Ga4Ti2Ca (space group I4/mmm), neutral Ga(i) center, 28-atom supercell, elemental reference states
functional: DFT-PBEsol
formation energy: 2.56 eV

Zr4HfC4 (space group I4/m), neutral v(Zr) center, 36-atom supercell, elemental reference states
functional: DFT-HSE06
remark: doubtful: it includes the strain energy of another functional's geometry
formation energy: 7.44 eV

Zn2MgSe2Te (space group P3m1), neutral v(Te) center (next to 4 Zn), 48-atom supercell, elemental reference states
functional: DFT-HSE06
formation energy: 3.13 eV

Ta2CN (space group P-6m2), neutral v(C) center, 36-atom supercell, elemental reference states
functional: DFT-PBEsol
formation energy: 1.94 eV

PbSr4O5 (space group I4), neutral Sr(Pb) center, 40-atom supercell, elemental reference states
functional: DFT-HSE06
formation energy: -3.48 eV

VNbC (space group C2/m), neutral Nb(V) center, 36-atom supercell, elemental reference states
functional: DFT-r2SCAN
formation energy: -0.18 eV

In3La10Sb3 (space group P-62m), neutral In(La) center (14-fold site), 32-atom supercell, elemental reference states
functional: r²SCAN+rVV10
formation energy: 0.58 eV

PdCo3N (space group Pm-3m), neutral v(N) center, 40-atom supercell, elemental reference states
functional: MACE-MPA-0 (machine-learned potential)
formation energy: 0.69 eV